First-principles data

## bcc iron, (111) face, 6.4 Å thick film
GGA-PBEsol results
magnetic moment per atom: 2.37 μB/atom

## MnO (manganese(II) oxide), (001) slab, with a thickness of about 11 Å
PW91 results
remark: not the ground state
magnetic moment per atom: 2.40 μB/atom